Computed values

TiBrCl2 (space group P1) by HSE06+D3(BJ) → net spin moment 0.2 μB/atom
SrIrGe3 (space group Fmm2) by optB86b-vdW → average DOS within approximately ±0.4 eV of the Fermi level 0.378 states/eV per atom